{"formula": "ordered SrPb2Te1.5Se1.5", "sg": "No. 12", "xc": "HISS", "average electron effective mass [m_0]": 0.24}
{"formula": "ordered ZnS0.2Te0.8", "sg": "No. 44", "xc": "DFT-r2SCAN", "average electron effective mass [m_0]": 0.14}
{"formula": "Sn3S5Se", "sg": "P31m", "case": "sheet, 2 layers", "xc": "rVV10", "average electron effective mass [m_0]": 0.40}
{"formula": "Ba4PI5", "sg": "No. 12", "xc": "DFT-PBEsol", "remark": "doubtful", "average electron effective mass [m_0]": 0.51}